DFT results

With r²SCAN+rVV10 on r²SCAN geometries, we obtain for an extra Al atom in borophosphosilicate glass with three B and two P to 14 Si (charge +1, mean over cells) (remark: not checked against measurements; the glass is a bond-switching model) an energy barrier to migrate 10 Å from the most stable site of 4.82 eV.
Calculations on aluminum interstitial in amorphous ZrO₂ (q = +3 e, averaged over the simulation cells) with HSE06 on r²SCAN geometries (remark: not checked against measurements; a learned potential made the glass; a lower path may be missing) yield an energy barrier to migrate 10 Å from the most stable site of 3.63 eV.
With r²SCAN+rVV10 on r²SCAN geometries, we obtain for an extra Cu atom in amorphous TiO2 (charge +2, mean over cells) (remark: not checked against measurements; a learned potential made the glass; a lower path may be missing) an energy barrier to migrate 10 Å from the most stable site of 1.98 eV.
Calculations on gold interstitial in amorphous As₂Se₃ (q = +1 e, averaged over the simulation cells) with DFT-r2SCAN (remark: this method missed its lab check; a learned potential made the glass; the guest binds to a flaw of the glass in some cells) yield an energy barrier to migrate 10 Å from the most stable site of 0.88 eV.
With DFT-r2SCAN, we obtain for an extra Cu atom in amorphous LaAlO3 (charge +1, mean over cells) (remark: not checked against measurements; a learned potential made the glass) an energy barrier to migrate 10 Å from the most stable site of 1.71 eV.
With PBEsol on r²SCAN geometries, we obtain for a single Mg impurity atom in fluorosilicate glass (FSG) (SiOF) with 7% F (q = +2 e, averaged over the simulation cells) (remark: not checked against measurements; the glass is a bond-switching model) an energy barrier to migrate 10 Å from the most stable site of 1.13 eV.
With PBEsol on r²SCAN geometries, we obtain for aluminum interstitial in amorphous SrTiO₃ (q = +3 e, averaged over the simulation cells) (remark: not checked against measurements; a learned potential made the glass; a lower path may be missing) an energy barrier to migrate 10 Å from the most stable site of 2.60 eV.
Calculations on Cu_i in a-SiBCN:H (8% H) (q = +1 e, averaged over the simulation cells) with r²SCAN+rVV10 on r²SCAN geometries (remark: not checked against measurements; the glass is a bond-switching model; the guest binds to a flaw of the glass in some cells; may be too low, as a lower state was found) yield an energy barrier to migrate 10 Å from the most stable site of 1.92 eV.
With HSE06 on r²SCAN geometries, we obtain for sodium interstitial in amorphous SrTiO₃ (q = +1 e, averaged over the simulation cells) (remark: not checked against measurements; a learned potential made the glass) an energy barrier to migrate 10 Å from the most stable site of 1.52 eV.
Calculations on aluminum interstitial in amorphous Zr₂Al₂O₇ (q = +3 e, averaged over the simulation cells) with DFT-r2SCAN (remark: not checked against measurements; a learned potential made the glass) yield an energy barrier to migrate 10 Å from the most stable site of 3.66 eV.
With DD-PBE0 on r²SCAN geometries, we obtain for amorphous BN (sp²-bonded) containing one interstitial Ca atom (q = 0 e, averaged over the simulation cells) (remark: not checked against measurements; the glass is a bond-switching model; the guest binds to a flaw of the glass in some cells; a lower path may be missing) an energy barrier to migrate 10 Å from the most stable site of 3.11 eV.
Calculations on lithium interstitial in amorphous Al₂SiO₅ (q = +1 e, averaged over the simulation cells) with PBEsol on r²SCAN geometries (remark: not checked against measurements; a learned potential made the glass) yield an energy barrier to migrate 10 Å from the most stable site of 1.39 eV.
With DFT-r2SCAN, we obtain for an extra Na atom in amorphous sp²-bonded BN (charge +1, mean over cells) (remark: not checked against measurements; the glass is a bond-switching model) an energy barrier to migrate 10 Å from the most stable site of 1.61 eV.
Calculations on an additional Ba atom in carbon-doped oxide (SiCOH) with one methyl per Si atom (q = +2 e, averaged over the simulation cells) with DD-PBE0 on r²SCAN geometries (remark: not checked against measurements; the glass is a bond-switching model; a saddle is unconfirmed) yield an energy barrier to migrate 10 Å from the most stable site of 1.34 eV.
Calculations on an added ruthenium atom in amorphous SiOₓ at x = 1.5 (q = 0 e, averaged over the simulation cells) with DFT-r2SCAN (remark: not checked against measurements; the glass is a bond-switching model; an electronic state is unsure; may be too low, as a lower state was found) yield an energy barrier to migrate 10 Å from the most stable site of 4.39 eV.
Calculations on scandium interstitial in amorphous Al₂O₃ (q = +3 e, averaged over the simulation cells) with DD-PBE0 on r²SCAN geometries (remark: not checked against measurements; a learned potential made the glass; a lower path may be missing) yield an energy barrier to migrate 10 Å from the most stable site of 4.05 eV.
Calculations on lanthanum interstitial in amorphous La₂O₃ (q = +3 e, averaged over the simulation cells) with DD-PBE0 on r²SCAN geometries (remark: not checked against measurements; a learned potential made the glass; a saddle is unconfirmed; may be too low, as a lower state was found; a lower path may be missing) yield an energy barrier to migrate 10 Å from the most stable site of 5.85 eV.
With DD-PBE0 on r²SCAN geometries, we obtain for potassium interstitial in amorphous La₂O₃ (q = +1 e, averaged over the simulation cells) (remark: not checked against measurements; a learned potential made the glass; a lower path may be missing; a saddle is unconfirmed) an energy barrier to migrate 10 Å from the most stable site of 3.24 eV.
Calculations on aluminum interstitial in amorphous Al₃O₃N (q = +3 e, averaged over the simulation cells) with HSE06 on r²SCAN geometries (remark: not checked against measurements; a learned potential made the glass; a lower path may be missing) yield an energy barrier to migrate 10 Å from the most stable site of 2.94 eV.
With r²SCAN+rVV10 on r²SCAN geometries, we obtain for an additional copper atom in an a-C:H matrix with 36 atomic percent hydrogen (q = +1 e, averaged over the simulation cells) (remark: not checked against measurements; the glass is a bond-switching model) an energy barrier to migrate 10 Å from the most stable site of 2.17 eV.
Calculations on a-SiOC with 9% C and no H, with a single Na interstitial (q = +1 e, averaged over the simulation cells) with DD-PBE0 on r²SCAN geometries (remark: not checked against measurements; the glass is a bond-switching model) yield an energy barrier to migrate 10 Å from the most stable site of 0.59 eV.
With HSE06 on r²SCAN geometries, we obtain for an extra Cu atom in amorphous Na2Si2O5 (charge 0, mean over cells) (remark: not checked against measurements; a learned potential made the glass; a lower path may be missing; charge or spin leaves the guest in some cells; an electronic state is unsure) an energy barrier to migrate 10 Å from the most stable site of 1.23 eV.
With r²SCAN+rVV10 on r²SCAN geometries, we obtain for antimony interstitial in amorphous Si₃N₄ (q = 0 e, averaged over the simulation cells) (remark: not checked against measurements; a learned potential made the glass; a saddle is unconfirmed; the guest binds to a flaw of the glass in some cells; an electronic state is unsure; a lower path may be missing) an energy barrier to migrate 10 Å from the most stable site of 5.55 eV.
With DD-PBE0 on r²SCAN geometries, we obtain for lithium interstitial in amorphous MgAl₂O₄ (q = +1 e, averaged over the simulation cells) (remark: not checked against measurements; a learned potential made the glass) an energy barrier to migrate 10 Å from the most stable site of 1.64 eV.